DFT results

[r²SCAN] BeB2CN4 in I-4, (110) surface (remark: may be polar): surface energy = 2.78 J/m²
[r²SCAN+rVV10] PtTe in R-3m, (0001) surface: surface energy = 0.32 J/m²
[r²SCAN+rVV10] Al2NiZr in Cmcm, (010) surface, spin polarisation off: surface energy = 2.16 J/m²
[r²SCAN] In2Pt3S2 in R-3m, (0001) surface: surface energy = 0.46 J/m²
[r²SCAN+rVV10] PbAs2Te4 in C2/m, (001) surface (remark: perhaps lowered by a distortion): surface energy = 0.34 J/m²
[r²SCAN+rVV10] WTiO4 in Cmcm, (021) surface: surface energy = 1.65 J/m²
[r²SCAN+rVV10] Ca2O2F2 in P21/m, (100) surface: surface energy = 0.78 J/m²
[r²SCAN] SnZnS2 in P63mc, (11-20) surface: surface energy = 0.39 J/m²
[r²SCAN] Ca2Si in Fm-3m, (110) surface: surface energy = 0.73 J/m²
[r²SCAN] TaW2B in Cmcm, (041) surface: surface energy = 3.39 J/m²
[r²SCAN+rVV10] Sn2Ag2Te3 in P21/c, (10-1) surface (remark: perhaps lowered by a distortion): surface energy = 0.37 J/m²
[r²SCAN+rVV10] Zn(NO2)F3 in P63/m, (21-30) surface (remark: perhaps lowered by a distortion): surface energy = 0.33 J/m²
[r²SCAN+rVV10] KVO3 in Pbcm, (010) surface: surface energy = 0.44 J/m²
[r²SCAN+rVV10] bismuth sesquioxide in P-421c, (101) surface: surface energy = 0.55 J/m²
[r²SCAN+rVV10] GaInSeS in P63mc, (10-13) surface (remark: may be polar): surface energy = 0.72 J/m²
[r²SCAN+U] RhFeMgO4 in Imma, (101) surface (remark: may be polar): surface energy = 1.73 J/m²